Computed values

Within DFT (LDA), triclinic V₂WSiGe₅ [P1] (remark: doubtful: it includes the strain energy of another functional's geometry) is found to have an excess enthalpy over a mechanical mixture of C222 V₂WSi₆ and C222 V₂WGe₆ of 14.49 meV/atom.